First-principles data

Compound	Symmetry	Case	Functional	Remark	Result
lanthanum copper germanide LaCu2Ge2	I4/mmm, No. 139	(100) surface plane, 4.2 Å film	PBE	doubtful	average DOS within approximately ±0.2 eV of the Fermi level 0.355 states/eV per atom
tungsten molybdenum chromium nitride W2MoCrN4	Cm, No. 8	(010) surface plane, 5.7 Å film	PBEsol	-	average DOS within approximately ±0.2 eV of the Fermi level 0.494 states/eV per atom; electron spin polarization in an energy window around E_F -7.50 %; largest single-site spin moment (m_max) 0.705 Bohr magnetons